Computed values

scalar-relativistic PBE0 predicts that a two-atom system of uncharged Ti and Te in free space (lowest electronic state found, classical scattering by the repulsive part of the potential, by centre-of-mass energy) (remark: not checked against measurements) has a momentum-transfer cross section (at 100 eV) of 4.75 Å², a momentum-transfer cross section (at 300 eV) of 2.88 Å², a momentum-transfer cross section (at 1000 eV) of 1.46 Å² and a momentum-transfer cross section (at 3000 eV) of 0.749 Å².
r2SCAN+rVV10 gives tetragonal (P4mm) BaTiO3(001) sandwiched between short-circuited Pt(001) electrodes (17 cation planes thick, ending in TiO2, fcc Pt strained to fit the film, abrupt single-domain model, at the interface that the polarization points toward) (remark: not checked against measurements) a distance from the film's outermost cations to the electrode's first plane of 2.01 Å, a buckling of the electrode's first plane of 0.00 Å, a Bader charge of the nearer half of the electrode of -0.31 e/nm², a mean Bader charge of the film's outermost O of -1.15 e and a greatest height of the film's O beyond its outermost cations of -0.13 Å.
r2SCAN+rVV10 predicts that the reaction SiCl2* → SiCl* + Cl* (decomposition of an adsorbed fragment; the group's Cl moves to a surface Ge atom that is bonded to its site) bridging neighbouring atoms of two dimers in one row (Ge and Ge) on otherwise adsorbate-free Ge(001)-(2×1) (2.56 nm² cell) has a zero-point correction to the activation barrier of -0.02 eV and a zero-point correction to the reaction energy of -0.01 eV.
r2SCAN+rVV10//rev-vdW-DF2 gives the conversion of adsorbed Mo(CH2CHCH2)4 and adsorbed oxygen into adsorbed Mo(CH2CHCH2)3(CH2CHCH) and adsorbed OH on Mo(110) (remark: this method puts whole depositions too far uphill) a reaction energy (each species adsorbed separately) of -3.50 eV.
TASK on r2SCAN+rVV10 geometries predicts that a metal–ferroelectric–metal stack (P4mm PbTiO3 (001) film, TiN (001) electrodes, short-circuited) (17 cation planes thick, ending in PbO, rock-salt TiN strained to fit the film, abrupt single-domain model) (remark: the same calculation in r2SCAN+rVV10 missed its lab check; the electrode is strained by up to 8.1%; carriers spilled into the film in r2SCAN+rVV10, so barriers and fields reflect a pinned band edge, not the interface; includes any change in the interface's bonding) has a change in the electron barrier on polarization switching (pointing away from the electrode minus toward it) of -0.07 eV.
r2SCAN+rVV10 gives wurtzite GaN with 25% B on the cation sublattice (stress-free, one quasi-random Ga36B12N48 cell, single domain) (remark: this method missed its lab check) a piezoelectric constant d33 of 0.4 pm/V, a piezoelectric constant d31 of -0.7 pm/V, a piezoelectric constant d15 of -1.5 pm/V and a piezoelectric constant d33,f of a clamped film (along c) of -0.02 pm/V.
rev-vdW-DF2 predicts that AlH2(hfac) adsorbed on Cu(111) (hfac: hexafluoroacetylacetonate) (remark: a bond is so stretched that an adsorbate may be little more than its pieces) has a shortest bond from adsorbate Al to surface Cu of 2.39 Å, a shortest bond from adsorbate H to surface Cu of 1.69 Å, a Al-H bond length within the adsorbate of 1.71 Å, a longest Al-O bond length within the adsorbate of 1.82 Å, a O-C bond length within the adsorbate of 1.30 Å and a longest C-C bond length within the adsorbate of 1.52 Å.
r²SCAN gives a Ga atom (bonded to 4 O; 2.95 Å from the defect) at an O vacancy holding one H (charge +1; as H on metal; the missing O was bonded to 2 Ga and 1 Zn; nearest metals Ga at 1.7 Å, Zn at 1.9 Å, Ga at 2.1 Å, Ga at 2.9 Å and In at 3.5 Å) in amorphous 1:3:2 indium-gallium-zinc oxide (remark: not checked against measurements; a learned potential made the glass; without the cell's charged background, about 0.2 eV higher per unit of positive charge; with the core hole its sign may differ) an initial-state Ga 1s binding-energy shift (relative to its element's mean in the defect-free film) of -0.27 eV and an initial-state Ga 1s binding-energy shift (relative to the same atom without the defect) of -0.18 eV.